Computed values

Sr3Ga [P4/mmm] was studied in LDA, where its bulk modulus B equals 24 GPa.